DFT results

the gas-phase dissociation AlH2(AsH3) → AlH2 + AsH3 by ωB97M-V//ωB97X-D3(BJ) (remark: not checked against measurements) -> bond dissociation energy D_0 0.37 eV
gas-phase dissociation AlMe2(OPh) → AlMe(OPh) + CH3 by PBE0-D3(BJ)//ωB97X-D3(BJ) (remark: not checked against measurements) -> bond dissociation energy D_0 3.41 eV
IrOBr3 → IrOBr2 + Br (gas phase) by CCSD(T)//ωB97X-D3(BJ) (remark: not checked against measurements; some of this molecule's thresholds have a large triples correction) -> bond dissociation energy D_0 1.76 eV
ReOCl3 → ReOCl2 + Cl (gas phase) by CCSD(T)//ωB97X-D3(BJ) (remark: not checked against measurements; some of this molecule's thresholds have a large triples correction) -> bond dissociation energy D_0 2.98 eV
the gas-phase dissociation SnF2Br → SnF2 + Br by ωB97M-V//ωB97X-D3(BJ) (remark: not checked against measurements) -> bond dissociation energy D_0 1.00 eV
gas-phase dissociation CHF=CH → CHF + CH, parent molecule: 2-fluorovinyl radical by B2GP-PLYP-D3(BJ)//ωB97X-D3(BJ) (remark: not checked against measurements) -> bond dissociation energy D_0 6.44 eV
gas-phase dissociation GeCl2(OMe2) → GeCl(OMe2) + Cl by r²SCAN-D4//ωB97X-D3(BJ) (remark: not checked against measurements) -> bond dissociation energy D_0 4.15 eV
cleavage of the RuH–PF3 bond in gas-phase RuH(PF3) by B2GP-PLYP-D3(BJ)//ωB97X-D3(BJ) (remark: not checked against measurements) -> bond dissociation energy D_0 2.24 eV
the gas-phase dissociation B(CH2tBu)Cl2 → B(CH2tBu)Cl + Cl by r²SCAN-D4//ωB97X-D3(BJ) (remark: not checked against measurements) -> bond dissociation energy D_0 4.99 eV
IrOBr3 → IrBr3 + O (gas phase) by PBE0-D3(BJ)//ωB97X-D3(BJ) (remark: not checked against measurements) -> bond dissociation energy D_0 3.90 eV
the gas-phase dissociation HfCpH → HfCp + H by r²SCAN-D4//ωB97X-D3(BJ) (remark: not checked against measurements; a ground state's spin is unsure; a structure keeps a stray imaginary mode) -> bond dissociation energy D_0 3.10 eV
gas-phase dissociation HfCpBr → HfBr + Cp by r²SCAN-D4//ωB97X-D3(BJ) (remark: not checked against measurements; a ground state's spin is unsure) -> bond dissociation energy D_0 4.76 eV
gas-phase dissociation Zn(SMe) → Zn + SMe by r²SCAN-D4//ωB97X-D3(BJ) (remark: not checked against measurements) -> bond dissociation energy D_0 1.11 eV
Ru(O)H2 → RuH2 + O (gas phase) by r²SCAN-D4//ωB97X-D3(BJ) (remark: not checked against measurements) -> bond dissociation energy D_0 5.50 eV
PFBr2 → PFBr + Br (gas phase) by ωB97M-V//ωB97X-D3(BJ) (remark: not checked against measurements) -> bond dissociation energy D_0 2.74 eV
gas-phase dissociation SiH3(hfac) → SiH2(hfac) + H, hfac: hexafluoroacetylacetonato by r²SCAN-D4//ωB97X-D3(BJ) (remark: not checked against measurements) -> bond dissociation energy D_0 1.51 eV
WH2Cl2 → WH2Cl + Cl (gas phase) by r²SCAN-D4//ωB97X-D3(BJ) (remark: not checked against measurements) -> bond dissociation energy D_0 4.56 eV
gas-phase dissociation GaCl2(OSiMe3) → GaCl(OSiMe3) + Cl by B2GP-PLYP-D3(BJ)//ωB97X-D3(BJ) (remark: not checked against measurements) -> bond dissociation energy D_0 4.20 eV
CoOI2 → CoI2 + O (gas phase) by CCSD(T)//ωB97X-D3(BJ) (remark: not checked against measurements; a ground state's spin is unsure) -> bond dissociation energy D_0 1.95 eV
gas-phase dissociation Al(CH2tBu)Cl2 → Al(CH2tBu)Cl + Cl by B2GP-PLYP-D3(BJ)//ωB97X-D3(BJ) (remark: not checked against measurements) -> bond dissociation energy D_0 5.02 eV
GaCl2(NSi2H6) → GaCl(NSi2H6) + Cl (gas phase) by r²SCAN-D4//ωB97X-D3(BJ) (remark: not checked against measurements) -> bond dissociation energy D_0 4.21 eV
gas-phase dissociation SiMe2(OMe)2 → SiMe2(OMe) + OCH3 by CCSD(T)//ωB97X-D3(BJ) (remark: not checked against measurements) -> bond dissociation energy D_0 5.28 eV
the gas-phase dissociation WF6(NMe3) → WF5(NMe3) + F by r²SCAN-D4//ωB97X-D3(BJ) (remark: not checked against measurements) -> bond dissociation energy D_0 4.22 eV
gas-phase dissociation TiF4(SMe2) → TiF3(SMe2) + F by ωB97M-V//ωB97X-D3(BJ) (remark: not checked against measurements) -> bond dissociation energy D_0 5.27 eV
the gas-phase dissociation Si(vinyl)F → SiF + C2H3 by PBE0-D3(BJ)//ωB97X-D3(BJ) (remark: not checked against measurements) -> bond dissociation energy D_0 3.57 eV
gas-phase dissociation PhPO3H2 → C6H6O2P (SMILES O=[P](O)c1ccccc1) + OH, parent molecule: phenylphosphonic acid by r²SCAN-D4//ωB97X-D3(BJ) (remark: not checked against measurements) -> bond dissociation energy D_0 4.78 eV
gas-phase dissociation P(iPr)Cl2 → P(iPr)Cl + Cl by PBE0-D3(BJ)//ωB97X-D3(BJ) (remark: not checked against measurements) -> bond dissociation energy D_0 3.45 eV
Re(O)H → ReH + O (gas phase) by ωB97M-V//ωB97X-D3(BJ) (remark: not checked against measurements; includes a large, rough spin-orbit shift; a ground state's spin is unsure) -> bond dissociation energy D_0 6.20 eV
RuH2(CO)4 → RuH(CO)4 + H (gas phase) by ωB97M-V//ωB97X-D3(BJ) (remark: not checked against measurements) -> bond dissociation energy D_0 3.12 eV
cleavage of the NO2–OH bond in gas-phase HNO3, parent molecule: nitric acid by ωB97M-V//ωB97X-D3(BJ) (remark: not checked against measurements) -> bond dissociation energy D_0 2.10 eV
gas-phase dissociation GeCl3(SMe) → GeCl3 + SMe by PBE0-D3(BJ)//ωB97X-D3(BJ) (remark: not checked against measurements) -> bond dissociation energy D_0 2.97 eV
cleavage of the Cd(OH)–OH bond in gas-phase Cd(OH)2 by r²SCAN-D4//ωB97X-D3(BJ) (remark: not checked against measurements) -> bond dissociation energy D_0 3.37 eV